Computed values

When FeCoAlB2 (Amm2) is calculated with r2SCAN + SOC, the m_orb(Fe) for M ∥ a is 0.022 Bohr magnetons, the m_orb(Al) for M ∥ a is -0.003 Bohr magnetons, the iron orbital moment m_orb for S ∥ c is 0.009 Bohr magnetons and the aluminum orbital moment m_orb for S ∥ c is -0.001 Bohr magnetons.
We ran r2SCAN+rVV10 on the Co(0001)–C(0001) (graphite structure) interface (remark: this method failed its lab check) and found that its ideal work of separation is 0.50 J/m2 and its work of adhesion (limited to the metal's work of cohesion) is 0.50 J/m2. Measurements on Co on C (graphite) find a work of adhesion of 3.2 J/m² (1773 K, liquid metal, not carbon-saturated, wetting angle).
We ran r2SCAN on tetragonal Sr2Ag4AuZn3 (P-4m2, No. 115) and found that its EFG Vzz (Au) is 8.45 ×10²¹ V/m² and its η of the EFG at Au is 0.00.
We ran r2SCAN with HSE06's shift on a-Se0.79Ga0.21 and found that its calculated optical band gap (Tauc) is 1.389 eV.
When R3m Sb2TeSe2(0001) on Fm-3m HfO2(111) is calculated with r2SCAN+rVV10, the interface dipole is 0.03 eV.
When orthorhombic Ni3Pt4Cu (Pmma, No. 51) is calculated with r2SCAN + SOC, the magnetocrystalline anisotropy energy per unit volume is 0.61 MJ/m³, the magnetic anisotropy ΔE is 0.13 meV per magnetic atom, the magnetocrystalline anisotropy field μ₀H_A is 3.3 T, the magnetic hardness parameter κ is 1.90 and the theoretical maximum energy product is 42 kJ/m³.
When 1L SnSe in contact with Ti(10-11) is calculated with r2SCAN+rVV10 (remark: the sheet didn't stay whole), the interface distance d is 1.567 angstrom.
When the AgInSe2(101)/BiI3(01-12) interface is calculated with r2SCAN+rVV10, the interface dipole is 0.22 eV.
When Cl on O's site in tetragonal SrTiO3 (I4/mcm) (site 4a at 0 0 0.25, in the growth that favours it most) is calculated with r2SCAN with HSE06 band edges (remark: further charges may be stable; By its imaginary polar vibration the perfect crystal would distort at 0 K, and these numbers are for the undistorted form), the formation energy with the Fermi level at midgap is 0.80 eV.
We ran HSE06 + SOC on monoclinic Be2Sn2AsP3 (C2, No. 5) and found that its Seebeck coefficient along the maximum-conductivity direction at zero doping and T = 900 K is 17 μV K⁻¹, its Seebeck coefficient α without doping (second most conductive axis, T = 900 K) is -158 μV K⁻¹ and its intrinsic Seebeck coefficient along the least conductive principal axis at 900 K is 461 μV K⁻¹.
When tetragonal Ti2CrCu (P4/mmm, No. 123) is calculated with r2SCAN + SOC, the chromium orbital moment m_orb for S ∥ c is -0.013 Bohr magnetons and the m_orb(Cr) for M ∥ a is -0.010 Bohr magnetons.
When 197Au Mössbauer spectroscopy of tetragonal LaNiAuGa2 (P4/nmm, No. 129) is calculated with r2SCAN, the Mössbauer quadrupole splitting of gold is -0.49 mm/s, the EFG Vzz (Au) is -4.64 ×10²¹ V/m² and the η of the EFG at Au is 0.00.
When rhombohedral Ir2AuSi4 (R-3m, No. 166) is calculated with r2SCAN, the absolute value of the nuclear quadrupole coupling constant of gold is 422 MHz and the highest NQR transition frequency for Au is 211 MHz.
When a vanadium dopant on a hafnium site in cotunnite HfO2 (Pnma, No. 62) is calculated with r2SCAN with HSE06 band edges, the spectral width of the emission at room temperature (e⁻ capture, initial q = 0) is 0.60 eV.
We ran r2SCAN+rVV10 shifted to the HSE06 gap on triclinic C12H14FeN4O6 (P-1, No. 2) and found that its direct absorption coefficient at 589 nm is 19 per μm.
When the point defect Ba_i in monoclinic BaBi2O4 (C2/m, No. 12) is calculated with r2SCAN+rVV10 with HSE06 band edges (remark: further charges may be stable), the (+/0) CTL above the VBM is 3.69 eV.
When 197Au Mössbauer spectroscopy of triclinic AuS3Br (P1, No. 1) is calculated with r2SCAN+rVV10, the Mössbauer quadrupole splitting of gold is -4.48 mm/s, the EFG Vzz (Au) is -41.9 ×10²¹ V/m² and the η of the EFG at Au is 0.21.
We ran HSE06 with a spin-orbit shift on the 2D heterostructure WSTe/PbI2 and found that its calculated Eg(PbI2) is 2.450 eV and its calculated Eg(WSTe) is 1.649 eV.
We ran r2SCAN with HSE06 band edges on V on As's site in Ga2Al2As2O9 (Pbam) and found that its classical electron capture barrier ΔEb (initial charge +1) is 0.79 eV.
We ran r2SCAN + SOC on tetragonal VCoRhGe (I-4m2, No. 119) and found that its cobalt orbital moment m_orb for S ∥ c is 0.035 Bohr magnetons and its m_orb(Co) for M ∥ a is 0.036 Bohr magnetons.
When tetragonal Sc2NiPtC (P4/mmm, No. 123) is calculated with r2SCAN, the EFG Vzz (Pt) is 4.63 ×10²¹ V/m² and the η of the EFG at Pt is 0.00.
When orthorhombic TiNiB3 (Cmcm, No. 63) is calculated with r2SCAN + SOC, the magnetocrystalline anisotropy energy per unit volume is 0.20 MJ/m³ and the magnetic anisotropy ΔE is 0.053 meV per magnetic atom.
We ran r2SCAN with HSE06 band edges on Se on O's site in YScO2Se (P21/m) (site 2e at 0.97 0.25 0.1, in the growth that favours it most) and found that its formation energy E_f of the defect with charge +2 for a Fermi level at the top of the valence band is -0.20 eV.
When n-type carriers in hexagonal LaHBr2 (P6_3/mmc, No. 194) is calculated with HSE06 + SOC, the thermopower at 600 K for a doping level of 1e+18 cm⁻³ is -643 μV K⁻¹, the thermopower at 600 K for a doping level of 1e+19 cm⁻³ is -446 μV K⁻¹, the thermopower at 600 K for a doping level of 1e+20 cm⁻³ is -263 μV K⁻¹ and the thermopower at 600 K for a doping level of 1e+21 cm⁻³ is -149 μV K⁻¹.